r²SCAN+rVV10 run on In4La (space group Cmmm, No. 65) finished: K_0 = 55 GPa
r2SCAN meta-GGA run on AgCoHf4 (space group F-43m, No. 216) finished: K_0 = 134 GPa